DFT results

[rev-vdW-DF2] ScAg8Zn2, (110) film, about 8 Å thick (on the ordered crystal's own axes), with Au for the outermost Ag: density of states within about 0.2 eV of the Fermi level = 0.413 states/eV per atom
[MVS] orthorhombic strontium iron oxide Sr2FeO3 (space group Immm), (001) surface, slab thickness = 12.4 Å: density of states within about 0.2 eV of the Fermi level = 0.181 states/eV per atom, spin polarisation near the Fermi level = -14.39 %, largest spin moment on one atom = 3.674 μB
[HISS] trigonal La3ZnIn2 intermetallic (space group P-3m1), (10-10) surface, slab thickness = 9.4 Å: density of states within about 0.2 eV of the Fermi level = 0.665 states/eV per atom
[r2SCAN meta-GGA] rhombohedral Ge3Si6C (space group R3m): density of states within about 0.2 eV of the Fermi level = 0.046 states/eV per atom
[HSE06 hybrid DFT] monoclinic Mn3Pd7 intermetallic (space group C2/m) (remark: not the ground state): density of states within about 0.2 eV of the Fermi level = 0.304 states/eV per atom, spin polarisation near the Fermi level = -27.53 %, largest spin moment on one atom = 4.430 μB
[HSE06 hybrid DFT] Co3Ni (space group I4/mmm): density of states within about 0.2 eV of the Fermi level = 0.379 states/eV per atom, spin polarisation near the Fermi level = -48.80 %, largest spin moment on one atom = 1.957 μB
[BLYP] cubic RhNiZn2 intermetallic (space group Fm-3m): density of states within about 0.2 eV of the Fermi level = 0.347 states/eV per atom, mean Fermi velocity = 5.486 10⁵ m/s
[BEEF-vdW] orthorhombic CoCuInBi intermetallic (space group Pmc2_1), (010) surface, slab thickness = 11.0 Å: density of states within about 0.2 eV of the Fermi level = 0.752 states/eV per atom
[DFT (PBEsol)] tetragonal Ti8In intermetallic (space group I4/mmm), (100) surface, slab thickness = 4.4 Å: density of states within about 0.2 eV of the Fermi level = 2.041 states/eV per atom
[r2SCAN+rVV10] orthorhombic Pt3Ni intermetallic (space group Pmmm): density of states within about 0.2 eV of the Fermi level = 1.116 states/eV per atom, mean Fermi velocity = 3.513 10⁵ m/s, spin polarisation near the Fermi level = -43.72 %, largest spin moment on one atom = 1.017 μB
[HSE06 hybrid DFT] trigonal lithium strontium zinc fluoride LiSrZnF6 (space group P312): density of states within about 0.2 eV of the Fermi level = 0.893 states/eV per atom
[rVV10] monoclinic MnAsSe4 (space group C2/m), 2D slab, 1 ML: density of states within about 0.2 eV of the Fermi level = 0.354 states/eV per atom, spin polarisation near the Fermi level = 13.94 %, largest spin moment on one atom = 2.730 μB
[r2SCAN meta-GGA] tetragonal Zr4Ag intermetallic (space group I4/m), (110) surface, slab thickness = 10.0 Å: density of states within about 0.2 eV of the Fermi level = 1.294 states/eV per atom
[DFT-LDA] Ni3Au2CuSn6 (space group P-3m1), (10-10) surface, 3.5 Å film: density of states within about 0.2 eV of the Fermi level = 0.623 states/eV per atom
[r2SCAN+SOC] hexagonal La6In2Al intermetallic (space group P-62m), (10-10) surface, slab thickness = 7.3 Å: density of states within about 0.2 eV of the Fermi level = 1.453 states/eV per atom
[DFT (PBEsol)] Ti2MoC3 (space group Pnma), (001) surface, 4.6 Å film (remark: doubtful): density of states within about 0.2 eV of the Fermi level = 0.613 states/eV per atom
[DFT-LDA] triclinic TiNb2Mo6 intermetallic (space group P-1): density of states within about 0.2 eV of the Fermi level = 0.660 states/eV per atom
[DFT (PBEsol)] monoclinic RuCo2Ni2Al5 intermetallic (space group Cm) (remark: doubtful: it relaxed to a cell whose proportions differ from the given one's by over 8%): density of states within about 0.2 eV of the Fermi level = 0.468 states/eV per atom, spin polarisation near the Fermi level = 2.93 %, largest spin moment on one atom = 0.641 μB
[r2SCAN+SOC] tetragonal Cu2PSe4 (space group I-42m), (101) surface, slab thickness = 9.7 Å: density of states within about 0.2 eV of the Fermi level = 0.778 states/eV per atom
[HISS] MgV2Ir3 (space group P4/mmm), (101) surface, 8.2 Å film: density of states within about 0.2 eV of the Fermi level = 0.410 states/eV per atom
[r2SCAN meta-GGA] tetragonal Ca2Pd2Bi intermetallic (space group P4/mbm), (100) surface, slab thickness = 7.8 Å (remark: doubtful): density of states within about 0.2 eV of the Fermi level = 0.309 states/eV per atom
[r2SCAN meta-GGA] rhombohedral V3Ru3Ga2 intermetallic (space group R3m), (11-20) surface, slab thickness = 10.5 Å: density of states within about 0.2 eV of the Fermi level = 0.756 states/eV per atom
[DFT-LDA] tetragonal SrTiIr intermetallic (space group P4/nmm), (100) surface, slab thickness = 4.3 Å: density of states within about 0.2 eV of the Fermi level = 0.929 states/eV per atom
[r2SCAN meta-GGA] orthorhombic Ti2NbPt3 intermetallic (space group Imma), (001) surface, slab thickness = 17.7 Å: density of states within about 0.2 eV of the Fermi level = 0.769 states/eV per atom, spin polarisation near the Fermi level = 11.01 %, largest spin moment on one atom = 0.960 μB